Compound; Space group; Functional; V/N [A^3/atom]
MnRhCoAl; P-42m; DFT (PBEsol); 12